Calculated properties

crystal & symmetry & system & method & remark & result \\
\hline
amorphous SiO2 with 4.1 OH per nm² & - & band of the bend of OH bonded to Si (the 2nd highest in wavenumber of 3 such; one mode per cell) at the reacting site before the step O-H* + SiMe3(NC4H8) → O-SiMe2(NC4H8)* + CH4, 1.5 nm² cell & rev-vdW-DF2 & such values missed their lab check in r2SCAN+rVV10; one small patch, and a learned potential made the glass & ν̃_harm 911 cm-1 \\
InGaZnO4 (amorphous, surface OH: 6.9 nm⁻²) & - & band of the bend of OH bonded to Ga (the higher in wavenumber of 2 such; one mode per cell) at the reacting site before the step O-H* + TiCl4 → O-TiCl3* + HCl, 1.2 nm² per periodic cell & r2SCAN+rVV10 & such values missed their lab check in r2SCAN+rVV10; one small patch, and a learned potential made the glass & ν̃_harm 987 cm-1; harmonic wavenumber after deuteration (H → D) 732 cm-1 \\
InP (indium(III) phosphide) & - & Be_In–V_P pair, charge 0, Cs symmetry, local vibrational mode: the 7th highest of 9, in a phonon gap & r2SCAN meta-GGA & its lab check passed, but had no case like this & ν_harm 255 cm-1 \\
zinc-blende SiGe & F-43m & Ga on Si's site next to interstitial O, an ordered alloy, charge -1, Cs symmetry, local vibrational mode: the 2nd highest of 3 & HSE06 at r2SCAN's lattice & - & harmonic vibrational frequency (64-site supercell, single k-point) 508 cm-1 \\
wurtzite ZnO & P63mc & F on O's site next to Na on Zn's site, charge 0, Cs symmetry, local vibrational mode: the 2nd highest of 2, in a phonon gap & r2SCAN meta-GGA & its lab check passed, but had no case like this & ν_harm 290 cm-1 \\
4H-SiC & P63mc & Mg on Si's site next to interstitial C, 4H polytype, charge +1, Cs symmetry, local vibrational mode: the highest of 8, shared by the defect's Mg and C & HSE06 at r2SCAN's lattice & - & ν_harm 1067 cm-1 \\
hydroxylated (001)-oriented monoclinic HfO2 surface with 7.6 × 10¹⁴ bridging OH/cm² & - & band of the O-H stretch of hydrogen-bonded OH bonded to two Hf (4 modes per cell), 1.1 nm² per periodic cell & HSE06-D3(BJ) & such values missed their lab check in r2SCAN+rVV10 & intensity-weighted average harmonic wavenumber 3570 cm-1 \\
amorphous Si3N4 with 4.3 NH2/nm² and 4.3 NH/nm² & - & band of the bend of NH bonded to two Si (mixed with the rock of CH3 bonded to N; antisymmetric Si-N stretch of NH bonded to two Si; one mode per cell) at the reacting site after the step N-H* + Hf(NMe2)4 → N-Hf(NMe2)3* + HNMe2, 1.2 nm² per periodic cell & rev-vdW-DF2 & such values missed their lab check in r2SCAN+rVV10; one small patch, and a learned potential made the glass; the product may have lower forms & ν̃_harm 1064 cm-1 \\
pristine Ge(001)(2×1) & - & band of the scissor of PH2 bonded to Ge (one mode per cell) at the reacting site after the step PH3(g) → PH2* + H* (at the two atoms of one dimer (bare Ge and bare Ge)), 2.6 nm² per periodic cell & r2SCAN+rVV10 & the product may have lower forms & ν̃_harm 1082 cm-1; harmonic wavenumber after deuteration (H → D) 777 cm-1 \\
Mo(110), with half a layer of O in threefold hollows (2×1) & - & band of the O-H stretch of OH bonded to three Mo (one mode per cell) at the reacting site after the step H2O → OH* + H* (H2O dissociates at a bond to H), 1.1 nm² cell & GGA-PBEsol & such values missed their lab check in r2SCAN+rVV10; the product may have lower forms & ν̃_harm 3572 cm-1 \\
bixbyite yttrium(III) oxide & - & Hf_Y–O_i pair, charge -1, C1 symmetry, local vibrational mode: the highest of 3, mainly a stretch of Hf-O & HSE06 at r2SCAN's lattice & its lab check passed, but had no case like this & ν_harm 688 cm-1 \\
otherwise H-covered Si(110) & - & band of the Si-H stretch of SiH bonded to three Si (the higher in wavenumber of 2 such; one mode per cell) at the reacting site after the step SiH3CH3(g) → SiH3* + CH3* (at two bonded surface atoms (bare Si and bare Si)), 1.3 nm² cell & rev-vdW-DF2 & the product may have lower forms & ν̃_harm 2105 cm-1 \\